Calculated properties

Crystal; Space group; Functional; Calculated band gap [eV]
Co2S; #63; PBEsol+DMFT; 0.00
TiVPt2Se8; P2/m; PBEsol+DMFT; 0.00